| Compound | Case | Method | Remark | Result |
|---|---|---|---|---|
| bare anatase TiO2(101) | ordered monolayer of the phosphonic acid C2H7O3P (R-PO(OH)2 → RPO3H* + H*, R = ethyl, H* on a surface anion), 3.45 molecules per nm², 2 per cell | rev-vdW-DF2 | - | average number of bonds anchoring the adsorbate to the surface 1.5 per molecule; average distance from the adsorbate's O to the surface Ti atoms it is bonded to 2.00 Å |
| bare α-Al2O3(0001) | ordered monolayer of C6H6O (R-OH → RO* + H*, R = phenyl, H* on a surface anion), 5.11 molecules per nm², 2 per cell | rev-vdW-DF2 | - | average number of bonds anchoring the adsorbate to the surface 1 per molecule; average distance from the adsorbate's O to the surface Al atoms it is bonded to 1.70 Å |
| unmodified HfO<sub>2</sub>(-111) in the monoclinic phase | ordered monolayer of the thiol C2H6S (R-SH → RS* + H*, R = ethyl, H* on a surface anion), 2.29 molecules per nm², 1 per cell | rev-vdW-DF2 | - | average number of bonds anchoring the adsorbate to the surface 2 per molecule; average distance from the adsorbate's S to the surface Hf atoms it is bonded to 2.73 Å |
| bare monoclinic WO3(001) | ordered monolayer of the thiol C2H6S (R-SH → RS* + H*, R = ethyl, H* on a surface anion), 3.69 molecules per nm², 2 per cell | rev-vdW-DF2 | protons moved, so the layer isn't quite the equation's product | average number of bonds anchoring the adsorbate to the surface 1 per molecule; average distance from the adsorbate's S to the surface W atoms it is bonded to 2.83 Å |
| bare Cu(100) | ordered monolayer of the phosphonic acid C6H7O3P (R-PO(OH)2 → RPO3H* + ½ H2, R = phenyl), 4.51 molecules per nm², 2 per cell | rev-vdW-DF2 | - | average number of bonds anchoring the adsorbate to the surface 3 per molecule; average distance from the adsorbate's O to the surface Cu atoms it is bonded to 2.14 Å |
| bare (111) surface of Cu<sub>2</sub>O | ordered monolayer of the thiol C12H10S (R-SH → RS* + H*, R = biphenyl-4-yl, H* on a surface anion), 4.84 molecules per nm², 3 per cell | rev-vdW-DF2 | a non-stoichiometric surface may be more stable; the molecules pull a cation off the surface, and may etch it | average number of bonds anchoring the adsorbate to the surface 2 per molecule; average distance from the adsorbate's S to the surface Cu atoms it is bonded to 2.18 Å |
| unmodified ZrO<sub>2</sub>(-111) in the monoclinic phase | ordered monolayer of the carboxylic acid C7H6O2 (R-COOH → RCOO* + H*, R = phenyl, H* on a surface anion), 2.25 molecules per nm², 1 per cell | rev-vdW-DF2 | - | average number of bonds anchoring the adsorbate to the surface 2 per molecule; average distance from the adsorbate's O to the surface Zr atoms it is bonded to 2.24 Å |
| clean tungsten (110) surface | ordered monolayer of the amine C6H7N (R-NH2 → RNH2*, R = phenyl), 3.54 molecules per nm², 1 per cell | rev-vdW-DF2 | - | average number of bonds anchoring the adsorbate to the surface 1 per molecule; molecule–substrate bond length d(N–W) 2.33 Å |
| clean ruthenium (0001) surface | ordered monolayer of the thiol C6H6S (R-SH → RS* + ½ H2, R = phenyl), 3.17 molecules per nm², 1 per cell | rev-vdW-DF2 | - | average number of bonds anchoring the adsorbate to the surface 8 per molecule; average distance from the adsorbate's C to the surface Ru atoms it is bonded to 2.44 Å; average distance from the adsorbate's S to the surface Ru atoms it is bonded to 2.50 Å |
| bare (100) surface of TiN | ordered monolayer of the amine C6H7N (R-NH2 → RNH2*, R = phenyl), 3.2 molecules per nm², 2 per cell | rev-vdW-DF2 | - | average number of bonds anchoring the adsorbate to the surface 1 per molecule; average distance from the adsorbate's N to the surface Ti atoms it is bonded to 2.34 Å |
| clean cobalt (0001) surface | ordered monolayer of the carboxylic acid C7H6O2 (R-COOH → RCOO* + ½ H2, R = phenyl), 3.81 molecules per nm², 2 per cell | rev-vdW-DF2 | - | average number of bonds anchoring the adsorbate to the surface 2 per molecule; average distance from the adsorbate's O to the surface Co atoms it is bonded to 1.96 Å |
| clean molybdenum (110) surface | ordered monolayer of the carboxylic acid C7H6O2 (R-COOH → RCOO* + ½ H2, R = phenyl), 4.09 molecules per nm², 2 per cell | rev-vdW-DF2 | a carboxylate has bent over, and binds through its carbon too | average number of bonds anchoring the adsorbate to the surface 6 per molecule; average distance from the adsorbate's O to the surface Mo atoms it is bonded to 2.18 Å; average distance from the adsorbate's C to the surface Mo atoms it is bonded to 2.52 Å |
| α-cristobalite SiO<sub>2</sub>(101) (4.9 single silanols/nm²) | ordered monolayer of the silanetriol C6H8O3Si (O-H* + R-Si(OH)3 → O-Si(OH)2R* + H2O, R = phenyl), 4.9 molecules per nm², 2 per cell | rev-vdW-DF2 | the silanes aren't cross-linked; includes a rearrangement of the surface | average number of bonds anchoring the adsorbate to the surface 1 per molecule; average distance from the adsorbate's Si to the surface O atoms it is bonded to 1.67 Å |
| bare Pt(111) | ordered monolayer of the thiol C12H10S (R-SH → RS* + ½ H2, R = biphenyl-4-yl), 5 molecules per nm², 2 per cell | rev-vdW-DF2 | - | average number of bonds anchoring the adsorbate to the surface 3 per molecule; average distance from the adsorbate's S to the surface Pt atoms it is bonded to 2.46 Å |
| H:Si(100)-(2×1) with one Si–H bond per dimer atom | ordered monolayer of the alkene C4H8 (Si-H* + R-CH=CH2 → Si-CH2CH2R*, R = ethyl), 3.38 molecules per nm², 2 per cell | rev-vdW-DF2 | - | average number of bonds anchoring the adsorbate to the surface 1 per molecule; average distance from the adsorbate's C to the surface Si atoms it is bonded to 1.91 Å |